crystal  space group  system  theory  remark  isotropic ²⁹Si hyperfine coupling a [MHz]  axial ²⁹Si hyperfine coupling b (A∥ = a + 2b) [MHz]
diamond cubic elemental silicon  Fd-3m  pair made of an oxygen interstitial defect and a hydrogen interstitial defect, charge 0, spin 1/2, about Cs symmetry, nucleus: Si with 4 Si at 2.35 to 2.36 Å, 5.68 Å from the atom with the most spin, mean of 2 alike  r2SCAN on HSE06 geometries  this charge is never the stable one; probably depends on the cell's size; the isotropic part lacks core polarization  -34.2  -1.40